Simulation summary

Calculations on the (10-10) surface of LuCdAsSe in P63mc with r2SCAN+rVV10 yield an E_surf of 0.7 J m⁻².
Calculations on a (1 1 -1)-oriented surface of AlRuO₄ in P2₁/c with DFT (r2SCAN) yield an E_surf of 1.1 J m⁻².
Calculations on a (0 1 0)-oriented surface of aluminum telluride in Cc with r2SCAN+rVV10 yield an E_surf of 0.4 J m⁻².
Calculations on the (111) surface of Na2LuBiTe4 in P2/m with r2SCAN+rVV10 yield an E_surf of 0.4 J m⁻².
With DFT (r2SCAN), we obtain for a (0 1 0)-oriented surface of CuSiB₆ in Cmce an E_surf of 2.2 J m⁻².
With DFT (r2SCAN), we obtain for a (2 1 0)-oriented surface of barium ferrate in Pnma an E_surf of 0.4 J m⁻².
With r2SCAN+rVV10, we obtain for the (02-21) surface of In4ZrS8 in R3m (remark: may be polar) an E_surf of 0.5 J m⁻².
With r2SCAN+rVV10, we obtain for the (100) surface of ZnGaGeN3 in Cc (remark: may be polar) an E_surf of 2.3 J m⁻².
Calculations on a (01-14)-oriented surface of AgAu₂TaTe₄ in P3m1 with r2SCAN+rVV10 yield an E_surf of 0.3 J m⁻².
Calculations on a (0 0 1)-oriented surface of AlMo₃Si₂ON₈H₃ in Cm with r2SCAN+rVV10 yield an E_surf of 0.4 J m⁻².
With DFT (r2SCAN), we obtain for a (0 0 1)-oriented surface of RuGaAl in I4mm an E_surf of 1.6 J m⁻².
Calculations on a (1 1 2)-oriented surface of RhSn₄ in I4₁/acd with DFT (r2SCAN) yield an E_surf of 0.7 J m⁻².
With DFT-PBEsol, we obtain for a (0 0 1)-oriented surface of Ta₁₄Nb₄W₆GeS₃ in P4mm an E_surf of 0.3 J m⁻².
Calculations on a (1 0 1)-oriented surface of CuBe₃ in P-4m2 with DFT (r2SCAN) yield an E_surf of 2.3 J m⁻².
Calculations on a (10-12)-oriented surface of Nd₃Y₂Ge₃ in P6₃/mcm with DFT (r2SCAN) yield an E_surf of 1.0 J m⁻².
With r2SCAN+rVV10, we obtain for a (0 1 -2)-oriented surface of Cs₆Pb₅InBr₁₈ in P1 an E_surf of 0.2 J m⁻².